Simulation summary

At the r²SCAN level, corundum-type V₂O₃ (R-3c) (+0.5% isotropic strain within the (11-20) plane) shows a total magnetic moment per atom of 0.80 μ_B/atom. According to r²SCAN, MnAgSi (P4/nmm) has a total magnetic moment per atom of 0.75 μ_B/atom. At the DFT-LDA level, VTe (Cmcm) (+1.2% [100] uniaxial strain) shows a total magnetic moment per atom of 0.00 μ_B/atom. At the r²SCAN level, CoFe₄Ta₅ (P4/mmm) shows a total magnetic moment per atom of 0.58 μ_B/atom. According to HSE, BaCr2O5 (Pmmn) (+4.5% uniaxial strain along [001], other dimensions held) has a total magnetic moment per atom of 0.00 μ_B/atom. According to r²SCAN, PtCo₄Mo (F-43m) (+1% isotropic strain within the (001) plane) (remark: doubtful) has a total magnetic moment per atom of 1.05 μ_B/atom. According to GGA-PBEsol, Ti2Si2O7 (C2/m) (+2.25% uniaxial strain along [010]) has a total magnetic moment per atom of 0.18 μ_B/atom. At the HSE06+D3(BJ) level, VHf₃Se₈ (R-3m) (remark: doubtful) shows a total magnetic moment per atom of 0.12 μ_B/atom. At the r²SCAN-L level, CrV₂S₄Se₂ (P3m1) (+2.25% isotropic strain within the (0001) plane) shows a total magnetic moment per atom of 0.20 μ_B/atom. At the GGA-PBEsol level, Cu₄U₂P₅ (I4/mmm) shows a total magnetic moment per atom of 0.25 μ_B/atom. According to DFT-LDA, RuBaGeO₆ (P312) has a total magnetic moment per atom of 0.13 μ_B/atom. According to r²SCAN, Ir₄Fe₃Si (I4/mmm) (remark: not the ground state; doubtful: it relaxed to a cell whose proportions differ from the given one's by over 8%) has a total magnetic moment per atom of 1.54 μ_B/atom. At the WC level, AlNiCoNb (P-43m) (remark: doubtful) shows a total magnetic moment per atom of 0.29 μ_B/atom. At the GGA-PBEsol level, GaNi₂Mg (Fm-3m) (constrained to the MgPd₂Ga lattice) (remark: doubtful) shows a total magnetic moment per atom of 0.00 μ_B/atom. According to HSE, LiMnSbO (Pmma) (on the lattice of LiMnAsO) has a total magnetic moment per atom of 0.00 μ_B/atom. According to OFR2, Fe₁₅Mn (Pm-3m) has a total magnetic moment per atom of 2.07 μ_B/atom. At the r²SCAN+rVV10 level, Co3Pt2Ni3 (R-3m) shows a total magnetic moment per atom of 1.13 μ_B/atom. At the r²SCAN level, Ni₄PdCo (C2/m) (-3% [100] uniaxial strain) shows a total magnetic moment per atom of 0.88 μ_B/atom. According to BEEF-vdW, Co₁₂MoTaTi₂ (Fmm2) (under 2.5 GPa pressure) has a total magnetic moment per atom of 0.49 μ_B/atom. At the DFT-LDA level, MnS₂ (P-3m1) (ε_biax = +3.6% in the (0001) plane, all other strains zero) shows a total magnetic moment per atom of 0.87 μ_B/atom. At the DFT-LDA level, BiCeTe (P4/nmm) (constrained to the LaBiTe lattice) shows a total magnetic moment per atom of 0.27 μ_B/atom. At the BEEF-vdW level, Mn₃WTe₈ (R-3m) shows a total magnetic moment per atom of 0.80 μ_B/atom. According to r²SCAN, ZnCoRhTa (F-43m) (+3.6% isotropic strain within the (110) plane) has a total magnetic moment per atom of 0.27 μ_B/atom. At the HSE level, V₄O₉ (Pnma) (remark: doubtful: the cell isn't fully relaxed) shows a total magnetic moment per atom of 0.15 μ_B/atom.